Computed values

* lanthanum iron aluminum oxide La3FeAl2O9 [P-3m1], neutral missing La atom (VLa) (site 1 of 2), supercell of 45 atoms: HSE06 (remark: doubtful) theoretical maximum gap around the Fermi energy 2.570 eV
* GaAlAsSb [R3m], neutral As-on-Sb antisite (AsSb) (next to 1 Al and 3 Ga), relative to the pure elements, supercell of 32 atoms: MACE-MPA-0 (machine-learned potential) formation energy E_f -0.46 eV
* cadmium mercury telluride CdHgTe2 [I-42d], Cd-site Ga (GaCd), 1 out of 8: HSE06 theoretical maximum gap around the Fermi energy 0.448 eV, theoretical highest occupied to lowest unoccupied eigenvalue gap 0.000 eV
* Ge3Si2 [Imm2], Si-site Al (AlSi) (site 2 of 4), 1 out of 20: LDA theoretical maximum gap around the Fermi energy 0.315 eV, theoretical highest occupied to lowest unoccupied eigenvalue gap 0.000 eV [measured: Si0.4Ge0.6 (alloy, amorphous): optical gap 1.53 eV (film, hydrogenated (about 10 at.% H), E04 gap (absorption 10^4 cm-1), photothermal deflection spectroscopy)]
* VMn2Zn [P4/mmm]: PBEsol (remark: doubtful) lowest optical-branch frequency at the BZ center (negative for an imaginary mode) 192.4 cm^-1
* intermetallic TaMoIr4Co2 [Pm]: MACE-MPA-0 (machine-learned potential) formation energy referenced to the Ama2 phases of TaIr2Co and MoIr2Co 6.595 meV per atom
* intermetallic LaPd4ZnAl2 [R-3m], Zn-site Cd (CdZn), 1 out of 4: r2SCAN unit-cell edge length a 4.290 Å, c-axis length 26.81 Å, average bond length at the dopant site (8 nearest neighbors) 2.688 Å, relative change in volume per atom 1.302 %
* intermetallic PdNiCu(110) slab [I4mm], 5.6 Å thick layer: r2SCAN surface energy γ 1.81 J/m^2
* BaMoSbO6 [P312]: r2SCAN+D3(BJ)-ATM heat of formation -2.22 eV atom⁻¹
* HfNbS2Te2 [P2/m], sheet, 2L: rVV10 density of states N(E) averaged over approximately EF ± 0.2 eV 0.595 states/eV per atom
* intermetallic Ru3Ir2NiAl2(110) slab [P4/mmm], 7.7 Å thick layer: r2SCAN vacuum work function 5.05 eV
* ScTaRuFe [F-43m], (110) surface, 8.7 Å film: PBEsol mean nearest-neighbor separation 2.547 Å, vertical distance between the film's topmost and bottommost nuclei 7.090 Å, minimum nearest-neighbour distance 2.481 Å
* Cd2SiGeO6 [R3]: HSE06 heat of formation -1.80 eV atom⁻¹
* Zr3Ta2AlC2 [P3m1], (11-20) surface, 4.7 Å film: MGGAC density of states N(E) averaged over approximately EF ± 0.2 eV 0.755 states/eV per atom
* Ti3Te [Pm-3n], neutral Ti-on-Te antisite, 32-atom cell, Ti-rich: r2SCAN formation energy E_f 0.00 eV
* AgTeI [C2/m]: LAK (remark: doubtful) conduction-band effective mass 0.26 mₑ
* intermetallic MnFe7(100) slab [Cmmm], 6.9 Å thick layer: HSE06 (remark: doubtful) vacuum work function 3.49 eV
* MnGaAl [Amm2]: PBEsol incompressibility 113 GPa
* scandium platinum copper silicide Sc2Pt3CuSi4 [P-4m2], neutral missing Pt atom (VPt) (12-fold site), supercell of 40 atoms: OFR2 density of states N(E) averaged over approximately EF ± 0.4 eV 0.430 states/eV per atom
* Ni5GeS2 [I4/mmm], S-site O (OS), 1 out of 8: rVV10 (remark: doubtful) total spin moment ms of the cell 0.421 μ_B
* intermetallic CaIn2Ir4Sn4 [I-42m]: SevenNet-l3i5 (machine-learned potential) heat of formation -0.37 eV atom⁻¹
* VPt12Au3 [P4/mmm], neutral O interstitial, 32-atom cell, from the pure elements: HSE06 (remark: doubtful: it includes the strain energy of another functional's geometry) formation energy E_f 3.29 eV
* MgZn4O5 [R3m], N substituting for O (site 4 of 5), 6.67% N: BEEF-vdW (remark: doubtful) total spin moment ms of the cell 1.001 μ_B, largest atomic spin magnetic moment 0.420 μ_B
* intermetallic Sc3NiAl5(10-10) slab [P-62m], 11.6 Å thick layer: SG4 vacuum work function 3.66 eV
* intermetallic Sr2MgBi2 [Cmc2_1]: PBEsol ΘD (elastic) 171.5 K
* Cs2SnBr2Cl4 [I4/mmm], Te substituting for Br, 1 in 8: WC theoretical maximum gap around the Fermi energy 0.465 eV, theoretical highest occupied to lowest unoccupied eigenvalue gap 0.000 eV
* intermetallic FePtNi2 [P4/mmm], Ni-site Pd (PdNi), 1 out of 16: PET-OMat-S (machine-learned potential) ΔE_sub 0.20 eV
* intermetallic MgWPt2 [P4/mmm], neutral missing Mg atom (VMg), relative to the pure elements, supercell of 32 atoms: HSE06 (remark: doubtful: it includes the strain energy of another functional's geometry) formation energy E_f 1.82 eV
* titanium tantalum aluminum carbide Ti4TaAl2C3 [R3m], C-site Cl (ClC) (site 3 of 3), 1 out of 12: PET-MAD-S 1.6 (machine-learned potential) ΔE_sub 1.53 eV
* Sc2PTe2, Cl substituting for Te in a sheet, 12.5% Cl: r2SCAN+SOC density of states N(E) averaged over approximately EF ± 0.4 eV 0.393 states/eV per atom
* tin platinum oxide SnPtO4 [Cmmm], (100) slab, 6.5 Å thick layer: BEEF-vdW CBM depth below vacuum 6.71 eV
* intermetallic NbRh2Al(110) slab [P4/mmm], 4.1 Å thick layer: PET-OMat-S (machine-learned potential) surface energy γ 2.22 J/m^2